First-principles data

- YIn2Bi (space group P4/mmm): r2SCAN+rVV10 shear modulus μ 17.4 GPa, Young's modulus 47.5 GPa, transverse contraction ratio 0.37, theoretical density 8.34 g cm⁻³, bulk modulus 59.1 GPa, Ranganathan–Ostoja-Starzewski anisotropy index 0.76
- Sr₂AsH (space group P2₁/c): r2SCAN+rVV10 shear modulus μ 24.3 GPa, Young's modulus 60.0 GPa, transverse contraction ratio 0.24, theoretical density 4.05 g cm⁻³, bulk modulus 36.3 GPa, Ranganathan–Ostoja-Starzewski anisotropy index 0.44
- fluorcaphite (SrCa₄(PO₄)₃F): r2SCAN shear modulus μ 49.2 GPa, Young's modulus 125 GPa, transverse contraction ratio 0.28, theoretical density 3.43 g cm⁻³, bulk modulus 92.9 GPa, Ranganathan–Ostoja-Starzewski anisotropy index 0.03
- TbNiAl₂ (space group Cmcm): r2SCAN shear modulus μ 61.8 GPa, Young's modulus 153 GPa, transverse contraction ratio 0.24, theoretical density 6.34 g cm⁻³, bulk modulus 95.7 GPa, Ranganathan–Ostoja-Starzewski anisotropy index 0.47
- Sc₂HfN₂ (space group R3̄m): r2SCAN shear modulus μ 69.2 GPa, Young's modulus 179 GPa, transverse contraction ratio 0.29, theoretical density 6.95 g cm⁻³, bulk modulus 142 GPa, Ranganathan–Ostoja-Starzewski anisotropy index 3.9
- Ca₆Sn₂NSe (space group Fm3̄m): r2SCAN+rVV10 shear modulus μ 30.4 GPa, Young's modulus 75.4 GPa, transverse contraction ratio 0.24, theoretical density 3.52 g cm⁻³, bulk modulus 48.5 GPa, Ranganathan–Ostoja-Starzewski anisotropy index 0.08
- CaAg₂GeSe₄ (space group I222): r2SCAN+rVV10 shear modulus μ 11.0 GPa, Young's modulus 30.3 GPa, transverse contraction ratio 0.38, theoretical density 5.49 g cm⁻³, bulk modulus 37.5 GPa, Ranganathan–Ostoja-Starzewski anisotropy index 1.3
- Y₅Te₄Se (space group I4/mmm): r2SCAN+rVV10 shear modulus μ 29.0 GPa, Young's modulus 76.0 GPa, transverse contraction ratio 0.31, theoretical density 6.14 g cm⁻³, bulk modulus 65.4 GPa, Ranganathan–Ostoja-Starzewski anisotropy index 2.1